[vdW-DF3-opt1] Sr4Ir4CdInSi2 (I4mm): volume = 23.6 Å³/atom